Simulation summary

Task: estimate the r²SCAN result for Au1 Fe2 Y6 (space group No. 71).
Answer: magnetic moment per atom 0.0 Bohr magnetons per atom